crystal; system; theory; result
gas-phase proton-transfer ligand exchange between ZnCl₂ and (CH₃)₂NNH₂ forming Zn(CH₃N(CH₃)NH)Cl + HCl; -; ωB97X-D3(BJ); "Zn-N distance (new bond, first product) 1.83 angstrom; first-product Mayer bond order for the newly created Zn–N bond 1.08; Hirshfeld charge of Zn in the first product 0.52 e; newly formed H–Cl bond distance in product 2 1.28 angstrom; Mayer bond index for the H-Cl bond formed in the second product 0.99"
the transition state of the gas-phase ligand exchange Sn(N(CH3)2)4 + Zn(C2H5)2 → Sn(N(CH3)2)3(C2H5) + Zn(N(CH3)2)(C2H5); singlet path; ωB97X-D3(BJ); "Zn···N separation in the nascent bond 2.18 angstrom; Mayer bond order (MBO) of the Zn–N bond being formed 0.33"